| formula | system | method | remark | vertical trap level E$_T$ − E$_V$(a-HfO$_2$) for charge -1 → -2 [eV] | reorganization energy in the final charge state, q = -1 → -2 [eV] | vertical trap level E$_T$ − E$_V$(a-HfO$_2$) for charge -2 → -1 [eV] | reorganization energy in the final charge state, q = -2 → -1 [eV] | mass-weighted structural difference between the equilibrium geometries in charge states -1 and -2 [amu^½ Å] |
|---|---|---|---|---|---|---|---|---|
| interstitial O near the interface of amorphous HfO2 on amorphous SiO2 | 3.4 Å into the amorphous HfO2 from interface 2, bonded to 2 O at charge +2, bonded to 4 Hf at charge -2 | DFT-HSE06 | one site in one model; a metastable level; includes a wider rearrangement of the stack; the defect moves or rebonds away from this site; this method missed its lab check; includes rebonding | 4.05 | 2.45 | 0.25 | 1.35 | 18.3 |